4H-SiC (space group P63mc), W atom occupying a Si lattice site (W_Si), 4H polytype, charge +2, on the Si site with 4 C at 1.88 to 1.89 Å | r2SCAN meta-GGA (remark: such values missed their lab check) | initial-state C 1s binding-energy shift from the perfect crystal (mean over 3 atoms 2.0 Å from the defect's centre, the lower in value of 2 sorts there): 1.45 eV | initial-state C 1s binding-energy shift from the perfect crystal (one atom 2.0 Å from the defect's centre, the higher in value of 2 sorts there): 1.52 eV | initial-state C 1s binding-energy shift from the perfect crystal (one atom 3.1 Å from the defect's centre): 1.00 eV